Computed values

free-standing (101) slab of polar orthorhombic (Pca21) HfO$_2$ with 8 cation layers, c-axis polarization, 1 HF added to each side of the slab, in-plane cell area 36 Å² by r²SCAN+rVV10 (remark: not checked against measurements) → percentage change from bulk in the separation of cation layers 7 and 8 (labelled from the positively polarised face) -7.2 %
vacuum-separated Hf$_{0.5}$Zr$_{0.5}$O$_2$ (210) slab containing 12 cation planes and constructed from the antipolar orthorhombic structure (space group Pbca), indexed with a = 10.0 Å, b = 5.2 Å, c = 5.1 Å, alternating Hf/Zr layers, no adsorbates by r²SCAN+rVV10 (remark: this method missed its lab check) → interlayer relaxation between cation layers 7 and 8 relative to the bulk (numbered from the surface with the higher vacuum level) -0.9 %, interlayer relaxation between cation layers 8 and 9 relative to the bulk (numbered from the surface with the higher vacuum level) 1.6 %, interlayer relaxation between cation layers 9 and 10 relative to the bulk (numbered from the surface with the higher vacuum level) -4.6 %, interlayer relaxation between cation layers 10 and 11 relative to the bulk (numbered from the surface with the higher vacuum level) 8.1 %, interlayer relaxation between cation layers 11 and 12 relative to the bulk (numbered from the surface with the higher vacuum level) -17.6 %